Simulation summary

RPBE on r2SCAN geometries run on the midpoint of the slip by 1/6[11-2] on (111) in a random fcc Ag0.917Mg0.083 alloy, without segregation (remark: not checked against measurements) finished: generalized stacking fault energy = 80.5 mJ/m²
RPBE on r2SCAN geometries run on the midpoint of the slip by 1/3[1-100] on (0001) in a random hcp Ti0.5Zr0.5 alloy, without segregation (remark: not checked against measurements) finished: generalized stacking fault energy = 243 mJ/m²
RPBE on r2SCAN geometries run on body-centered cubic Mo0.667Re0.333 random alloy midway through 1/2[1-11] slip on the (110) plane, segregation-free (remark: not checked against measurements) finished: generalized stacking fault energy = 1013 mJ/m²
PBEsol on r2SCAN geometries run on (111) generalized stacking fault at the midpoint of the 1/6[11-2] shear in an fcc Ir0.5Rh0.5 random solid solution, segregation-free (remark: not checked against measurements) finished: generalized stacking fault energy = 625 mJ/m²
DFT-r2SCAN run on Al (Fm-3m, cubic), slip of u = 0.5b, with b = 1/6[11-2], on the (111) plane, using a short periodic cell (remark: not checked against measurements) finished: generalized stacking fault energy = 209 mJ/m²
PBEsol on r2SCAN geometries run on random hcp Ru0.917W0.083 at half of a 1/3[1-100] displacement on (0001), segregation-free (remark: not checked against measurements) finished: generalized stacking fault energy = 949 mJ/m²
RPBE on r2SCAN geometries run on body-centered cubic Mo0.833Re0.167 random alloy midway through 1/2[1-11] slip on the (110) plane, segregation-free (remark: not checked against measurements) finished: generalized stacking fault energy = 1192 mJ/m²
RPBE on r2SCAN geometries run on (111) generalized stacking fault at the midpoint of the 1/6[11-2] shear in an fcc Al0.667Zn0.333 random solid solution, segregation-free (remark: not checked against measurements) finished: generalized stacking fault energy = 133 mJ/m²
DFT-r2SCAN run on (111) generalized stacking fault at the midpoint of the 1/6[11-2] shear in an fcc Cu0.75Zn0.25 random solid solution, segregation-free (remark: not checked against measurements) finished: generalized stacking fault energy = 146 mJ/m²
PBEsol on r2SCAN geometries run on (111) generalized stacking fault at the midpoint of the 1/6[11-2] shear in an fcc Cu0.75Pt0.25 random solid solution, segregation-free (remark: not checked against measurements) finished: generalized stacking fault energy = 193 mJ/m²
PBEsol on r2SCAN geometries run on (111) generalized stacking fault at the midpoint of the 1/6[11-2] shear in an fcc Ag0.5Au0.5 random solid solution, segregation-free (remark: not checked against measurements) finished: generalized stacking fault energy = 116 mJ/m²
RPBE on r2SCAN geometries run on (111) generalized stacking fault at the midpoint of the 1/6[11-2] shear in an fcc Ag0.917In0.083 random solid solution, segregation-free (remark: not checked against measurements) finished: generalized stacking fault energy = 73.0 mJ/m²